Simulation summary

- CrInO3 (0001) [R-3, #148], t_film = 9.4 Å: r2SCAN meta-GGA total magnetic moment per atom 0.6 μ_B/atom